Computed values

compound	symmetry	system	functional	remark	result
monoclinic ZrO₂(001) slab supported on non-crystalline SiO₂	-	mean line of the regular O atoms inside the monoclinic ZrO2 in a stack	r²SCAN ΔSCF on HSE06 geometries	one small model of the interface	core-level O 1s binding energy (from the valence band maximum of monoclinic ZrO2, calibrated to one measured line) 527.89 eV
diamond cubic elemental silicon	Fd3̄m, #227	aluminum-vacancy complex, net spin 2 μB at charge -1 and 1 μB at charge -2	r²SCAN	the spin is unsure; it has rearranged away from the named sites; such values missed their lab check	Franck–Condon relaxation energy in charge state -1 after a vertical transition from charge state -2 0.03 eV; dimensionless Huang–Rhys coupling constant S for the defect relaxing in charge state -1 from its charge -2 geometry 1.3; effective vibrational quantum ħΩ at charge -1 along the generalized coordinate Q between charge states -1 and -2 26 meV; Franck–Condon relaxation energy in charge state -2 after a vertical transition from charge state -1 0.03 eV; dimensionless Huang–Rhys coupling constant S for the defect relaxing in charge state -2 from its charge -1 geometry 1.2; effective vibrational quantum ħΩ at charge -2 along the generalized coordinate Q between charge states -1 and -2 26 meV
amorphous In-Ga mixed oxide with a molar In-to-Ga ratio of 3:1	-	In atom (neighbours O at 2.01, 2.07, 2.09 and 2.10 Å; nearest metal Ga at 3.23 Å; 4.42 Å from the defect) at an O vacancy (charge +1; the missing O was bonded to 3 In and 1 Ga; nearest metals Ga at 1.7 Å, In at 1.9 Å, In at 2.4 Å, In at 3.2 Å and Ga at 3.4 Å)	LAK on r²SCAN geometries	a learned potential made the glass; it may ionize in a larger cell; this form is never the stable one in HSE06	s-projected atomic spin population (PAW sphere) 0.006 electrons; α minus β p-electron population in the atom's PAW sphere 0.004 electrons; d spin density integrated over the atom's PAW sphere 0.001 electrons
a parallel bilayer of InSe sliding from AbbA BccB to AbbA CaaC stacking	-	at -1% biaxial strain, sites lettered from the bottom, anions in capitals	DFT-LDA	not checked against measurements	monolayer 2D elastic constant C11 61.5 N/m; monolayer 2D elastic constant C12 18.7 N/m
adsorbed SiBr₃I on Si-terminated TaSi₂(101̄2)	-	-	detailed balance with unit sticking on r²SCAN+rVV10//rev-vdW-DF2	the same calculation in rev-vdW-DF2 missed its lab check on binding energies	log10 of the rate constant for desorption in s⁻¹ at 200 °C 11.9; log10 of the rate constant for desorption in s⁻¹ at 300 °C 12.7; log10 of the rate constant for desorption in s⁻¹ at 400 °C 13.2
gas-phase abstraction Ru(cymene)(tmm) + H → Ru(cyclo[C(CH(CH3)2)CHCHC(CH2)CHCH])(tmm) + H2	-	cymene: p-cymene, tmm: trimethylenemethane	ωB97M-V//ωB97X-D3(BJ)	this method missed its lab check on transition metals' reaction enthalpies	heat of reaction ΔH at 298 K -46.4 kJ mol⁻¹; ΔGr at 1 bar and 100 °C -51.0 kJ mol⁻¹; ΔGr at 1 bar and 200 °C -52.7 kJ mol⁻¹; ΔGr at 1 bar and 300 °C -54.5 kJ mol⁻¹; ΔGr at 1 bar and 400 °C -56.3 kJ mol⁻¹
hydroxylated monoclinic HfO2(-111), with 2.3 terminal OH, 2.3 bridging OH and 2.3 H2O per nm²	-	band of the O-H stretch of hydrogen-bonded OH bonded to two Hf (3 modes per cell), 1.3 nm² cell	r²SCAN+rVV10	-	average interatomic distance in the bonds that stretch 0.975 Å; Cartesian force constant of the bonded pair projected onto the bond axis 43.8 eV/Å²; HB length (H...O) 2.17 Å
third intermediate in the aqueous cleavage of the Si-F bond of Si(OSiH3)3-F (a cluster model of fluorinated SiO2) by water	-	3 further explicit waters, in pure water, associative path; at this point: adduct	B3LYP-D4/C-PCM	-	d(Si–F) for the bond to the leaving group 1.755 Å
interstitial C at the coincidence interface of B20 CoSi(001) with two sheets of graphene	-	one solute atom per 0.77 nm², matched at 4:15 surface cells, rotated by 15°, graphene strained by 0.8% and -3%	RPBE+D4	not checked against measurements; an idealized interface, with no sites tried inside the graphene; the interface was relaxed in a higher electronic state	interstitial segregation energy from bulk CoSi at the lowest-energy segregation site (negative if exothermic) -2.56 eV
InGaZnO4 (R3m) with Hf on 25% of the In sites (3.1×10²¹ cm⁻³)	-	crystal with Ga and Zn in separate layers, periodic array of neutral dopants, at the undoped r2SCAN lattice, no spin-orbit coupling	r²SCAN	not checked against measurements	Fermi energy measured from the bottom of the conduction band for rigid filling of the undoped host bands with as many electrons 1.979 eV; Fermi-level density of states N(EF) for the same number of electrons in rigid host bands 3.4e+21 per eV per cm³
formation of AlI* and CH₃CH(CH₂)CH₃* from Al(CH₃CH(CH₂)CH₃)I* on the Al₃Ta(110) surface terminated by aluminum	-	-	harmonic transition-state theory on optB88-vdW//rev-vdW-DF2	the same calculation in rev-vdW-DF2 missed its lab check on barriers	log10 k_fwd (s⁻¹) at 200 °C 5.2; log10 k_fwd (s⁻¹) at 300 °C 6.5; log10 k_fwd (s⁻¹) at 400 °C 7.3
Sc(acac)2 adsorbed on Sc/Si-terminated ScSi(010) (axes c < a < b)	-	acac: acetylacetonate	rev-vdW-DF2	the program warned about an electronic state	net charge of the adsorbed species by Bader analysis -1.87 e; Δφ on adsorption at 1.6 nm² per adsorbate 0.18 eV; highest harmonic wavenumber of the adsorbate 3081 cm^-1
breakup of the free negative ion FeOBr⁻ into FeBr⁻ and O fragments	-	-	ωB97M-V//ωB97X-D3(BJ)	not checked against measurements; unsure, as CCSD(T) disagrees	ΔE_diss(0 K) 5.44 eV
surface reaction AlH* ⟶ Al* + H* on the Al/Ir-terminated IrAl(110) slab	-	-	harmonic transition-state theory on RPBE//rev-vdW-DF2	an earlier saddle may be higher; only an estimate, as no saddle converged	log10 k_fwd (s⁻¹) at 200 °C 8.2; log10 k_fwd (s⁻¹) at 300 °C 9.1; log10 k_fwd (s⁻¹) at 400 °C 9.7; log10 of the reverse reaction rate per site in s⁻¹ at unit coverages and 300 °C 9.0
the reaction CH3CH* → CH3* + CH* on Ni/Si-terminated NiSi(010) (axes b < a < c)	-	-	RPBE//rev-vdW-DF2	not checked against measurements	reaction energy for separately adsorbed reactants and products -0.04 eV
monoclinic ZrO₂(1̄11), hydroxylated (4.5 bridging OH per nm²)	-	reaction MoCl5 → MoCl4* + Cl* at a full inhibitor layer of aniline (bound by aniline + OH* → C6H6N* + H2O; 2.3 per nm²), 1.33 nm² cell, gas at 10 Pa	transition-state theory on HSE06-D3(BJ)//r²SCAN+rVV10	not checked against measurements; an unconfirmed saddle; other bonds change too; with estimated vibrations	log10[k(400 °C)/s⁻¹] for the adsorbed precursor state reacting 9.6
amorphous In-Zn oxide (In:Zn = 2:1)	-	O atom (bonded to 3 In; 2.96 Å from the defect) at an O vacancy (charge 0; the missing O was bonded to 3 In; nearest metals In at 1.7 Å, In at 1.8 Å, In at 2.8 Å, In at 3.3 Å and In at 3.7 Å)	r²SCAN	such values missed their lab check; a learned potential made the glass	¹⁷O QCC (C_Q) -5.51 MHz; ηQ 0.60
diamond (carbon)	-	tungsten interstitial, neutral	PBEsol (partly with r²SCAN force constants) + T-matrix	not checked against measurements; from a small supercell, whose images affect the defect strongly	resonant frequency of phonon–defect scattering 5.1 THz
T-phase (P42/nmc) Hf₀.₅Zr₀.₅O₂ (001) film with 8 layers of metal ions and vacuum on both sides	-	indexed on a 3.6 × 3.6 × 5.2 Å cell, Hf and Zr in alternate planes, in-plane lattice relaxed, with areas as cut, bare	r²SCAN+rVV10	this method missed its lab check; the film left that phase as it relaxed, and what it became depends on the search	deviation of the cation interplanar spacing d_1,2 from its bulk value (planes indexed from the surface, averaged over the two film surfaces) -5.1 %; deviation of the cation interplanar spacing d_2,3 from its bulk value (planes indexed from the surface, averaged over the two film surfaces) 5.4 %; deviation of the cation interplanar spacing d_3,4 from its bulk value (planes indexed from the surface, averaged over the two film surfaces) -5.8 %; deviation of the cation interplanar spacing d_4,5 from its bulk value (planes indexed from the surface, averaged over the two film surfaces) 5.0 %
I-atom loss on electron ionization of gaseous InI₃ (products: InI₂⁺ + I + 2 e⁻)	-	-	CCSD(T)//ωB97X-D3(BJ)	not checked against measurements	minimum energy thermochemically required for the reaction at 0 K 9.90 eV
cobalt metal	Fm3̄m, #225	migration of the oxygen interstitial, ferromagnetic, under 1 bar of O2, as if the solution stayed dilute and no compound formed	PBEsol + harmonic transition-state theory on rescaled RPBE geometries and vibrations	the same calculation in RPBE missed its lab check on diffusivities; beyond the dilute limit, so only a formal value	log10 permeability in atoms/(m·s) at 100 °C 8.0; log10 permeability in atoms/(m·s) at 400 °C 12.4
Re₃B	Cmcm, #63	-	RPBE	not checked against measurements; the lattice has imaginary phonons at 295 K in one or more functionals	(ρ₀λ)_a, constant mean free path 7.40 ×10⁻¹⁶ Ω m²; ρ₀λ product along b (constant mean free path approximation) 15.3 ×10⁻¹⁶ Ω m²; ρ₀λ product along c (constant mean free path approximation) 8.58 ×10⁻¹⁶ Ω m²; ρλ averaged over directions at constant λ 9.46 ×10⁻¹⁶ Ω m²
a-Si₃N₄ slab terminated by NH₂ (4.3 nm⁻²) and NH (4.3 nm⁻²)	-	reaction N-H* + TiI4 → N-TiI3* + HI, 1.16 nm² cell, gas at 10 Pa	transition-state theory on HSE06-D3(BJ)//r²SCAN+rVV10	not checked against measurements; its edge-sharing tetrahedra may be unusually reactive; one patch of a glass that a learned potential made; other bonds change too; the adsorbed by-product has given its proton to another atom; the slab has a lower form	activation energy from the local Arrhenius slope for gaseous product desorption at 250 °C 0.99 eV; log10 k in s⁻¹ for the product desorption step at 250 °C 6.3
a 4-atom Ru cluster on hydroxylated α-Al2O3(0001), with 15.3 bridging OH per nm²	-	lowest form found, unreacted with the surface	GGA-PBEsol	the same calculation in r2SCAN+rVV10 missed its lab check; rests on an intact structure that is metastable against reacting with the surface	average adatom–adatom binding energy per atom of the cluster, isolated-adatom reference (positive = attractive) 3.17 eV; energy required to detach a single atom from the cluster onto the bare surface as an isolated adatom 5.05 eV
H_i in a-In-Ga-Zn-O (In:Ga:Zn = 1:1:4)	-	156-atom sample no. 4	HISS	a learned potential made the glass; the activation energy is too high, to judge by measurements	migration energy for long-range transport measured from the global-minimum site, charge state +1 1.41 eV
gaseous Se(SMe)2	-	name: bis(methanethiolato)selenium	ωB97M-V//ωB97X-D3(BJ)	-	proportion of S 3p character in the extra electron's orbital in the optimised anion structure 49 %; proportion of Se 4p character in the extra electron's orbital in the optimised anion structure 41 %; proportion of Se 4s character in the extra electron's orbital in the optimised anion structure 4 %; root-mean-square (RMS) radius of the orbital occupied by the extra electron in the geometry-optimized anion 2.3 Å
reaction Ni(cyclo[CCHCHCHCH])(Cp)* → Ni(Cp)* + cyclo[CCHCHCHCH]* on Ni(111)	-	-	RPBE//rev-vdW-DF2	no saddle, and the path may rise further	peak energy of the proposed reaction pathway with respect to the adsorbed reactant 1.25 eV
In-Ga-Zn oxide (amorphous, 1:3:6 metal atomic ratio)	-	O atom (neighbours Ga at 1.92 Å (which has 5 O), Zn at 1.96 Å (4 O), Zn at 1.97 Å (5 O), Zn at 2.09 Å (5 O)), defect-free, quenched sample 2, 1 eV broadening, energy scale calibrated to ZnO's measured peak	r²SCAN with half a core hole	not checked against measurements; a learned potential made the glass	peak absorption cross section at the oxygen K edge (1st peak out of 3) 0.79 Mb; oxygen K-edge photoabsorption cross section at peak 2 of 3 1.16 Mb; absolute height of the 3rd of 3 oxygen K-edge absorption peaks 0.67 Mb
one V atom on a free-standing 1H-MoSe₂ monolayer with a top-bottom Se vacancy pair at the closest possible separation	-	-	r²SCAN+rVV10	this method missed its lab check	adsorption energy at the most stable site, relative to the isolated atom (positive = bound) 3.74 eV; relative energy of the permeation transition state (reference: isolated atom) -2.20 eV; energy of the V atom at its global minimum site, bulk V as reference 1.17 eV; ETS for penetration vs. bulk V 2.72 eV; energy at the most stable site relative to an adatom on the pristine sheet -1.77 eV; saddle-point energy for permeation through the sheet, relative to an adatom on the pristine sheet -0.22 eV
clean (110) facet of W	-	reaction HfCl4 → HfCl3* + Cl* at a full inhibitor layer of HCOOH (bound by HCOOH → CHO2* + ½ H2; 7.4 per nm²), less one molecule per cell,, 1.48 nm² cell, gas at 10 Pa	transition-state theory on r²SCAN+rVV10	not checked against measurements; with estimated vibrations	kB T² d ln k/dT for the reaction from the adsorbed state at 250 °C 1.15 eV; log10 of the forward prefactor in s⁻¹ at 250 °C, with the adsorbed state as the initial state 13.1; log10[k(250 °C)/s⁻¹] for the adsorbed precursor state reacting 2.1; log10 of the rate constant of the reverse reaction in s⁻¹ at 250 °C 11.8; log10 of the site-normalised forward rate (s⁻¹) at 250 °C, reverse step neglected 2.1
(112̄0) surface of α-AlF₃	-	reaction Al* + 3 F* + pyridine(g) → Al vacancy + AlF3(py)(g) (py = pyridine) at a top Al atom (originally bonded to 5 F), 1.39 nm² cell	ωB97M-V//r²SCAN+rVV10	not checked against measurements	ΔE_rxn per atom removed (overall reaction) 2.13 eV
t-phase HfO₂ (P42/nmc) with 6.25% Sc (cation-site basis) and 1.56% compensating O vacancies (O-site basis)	-	clamped to the polar phase's (001) plane at -2% biaxial strain, in its own lowest orientation, one quasi-random Hf30Sc2O63 cell	DFT-LDA	the same calculation in r2SCAN+rVV10 missed its lab check	⟨ε^S⟩, static relative permittivity 37.9; static κ normal to the film at fixed strain, in-plane fourfold axis 52.1; minimum principal value of the static relative permittivity tensor at fixed strain 19.3; second-largest principal static permittivity at constant strain 41.4; maximum principal static dielectric constant, strain-clamped 53.1